At the rev-vdW-DF2//r2SCAN+rVV10 level, the reaction N(surface) + 3 HF(g) → 3 F(surface) + NH3(g) on initially bare ZrN(100), after replacing 7.2 N per nm² by 3 F each (simulation cell with a 0.84 nm² cross-section parallel to the surface) (remark: not checked against measurements; a rebuilt layer, which a real surface needn't reach) shows an average ΔE of reaction over the coverage range from zero to the present coverage of -3.51 eV and an average ΔE of reaction over the coverage range from 4.8 per nm² to the present coverage of -3.03 eV.
At the rev-vdW-DF2 level, the reaction RhCl(PF3)2* → RhCl(PF3)* + PF3* on Rh(111) precovered with 5.1 O per nm² (1.57 nm² cell) (remark: this method missed its lab check on clean surfaces' barriers; the barrier may be too high, as the path starts above the reactants' lowest state) shows a forward barrier Ea,fwd, referenced to the adsorbed reactant of 0.64 eV, an ETS − E(gas-phase reactant) of -2.01 eV and a coverage-induced shift of the transition-state energy from its clean-surface value, both relative to the gas phase of 1.19 eV.